DFT results

PtS (P42/mmc) (+1% uniaxial strain along [001]) was studied in SevenNet-0 (machine-learned potential), where its strain energy equals 0.741 meV atom⁻¹ and its uniaxial tensile stress (negative in compression) equals 1.273 GPa.
rutile tin dioxide (-0.8% equibiaxial strain in (001)) was studied in rigid-ion Morse (force field), where its strain energy equals 1.951 meV atom⁻¹ and its mean in-plane stress σ_∥ (positive = tensile) equals -3.326 GPa.
zinc telluride ([111] axis strained by +3%, remaining dimensions unchanged) was studied in DFT-PBE, where its strain energy equals 5.958 meV atom⁻¹ and its uniaxial tensile stress (negative in compression) equals 2.378 GPa.
Within MACE-MPA-0 (machine-learned potential), zinc-blende cadmium selenide (-1.6% equibiaxial strain in (001)) is found to have a strain energy of 1.633 meV atom⁻¹ and a mean in-plane stress σ_∥ (positive = tensile) of -0.547 GPa.
gallium arsenide (uniaxial [110] strain of -1.2%) was studied in DFT (LDA), where its strain energy equals 1.262 meV atom⁻¹ and its uniaxial tensile stress (negative in compression) equals -1.469 GPa.
Within Vashishta (force field), α-quartz silica (+3% equibiaxial strain in (0001)) is found to have a strain energy of 5.065 meV atom⁻¹ and a mean in-plane stress σ_∥ (positive = tensile) of 2.086 GPa.
ordered ZnSe0.5Te0.5 (P-4m2, #115) ((001) plane strained biaxially by -3.6%, remaining dimensions unchanged) was studied in Stillinger-Weber (force field), where its strain energy equals 42.62 meV atom⁻¹ and its mean in-plane stress σ_∥ (positive = tensile) equals -8.245 GPa.
indium nitride (+3.6% equibiaxial strain in (0001)) was studied in PET-OMat-S (machine-learned potential), where its strain energy equals 28.10 meV atom⁻¹ and its mean in-plane stress σ_∥ (positive = tensile) equals 7.444 GPa.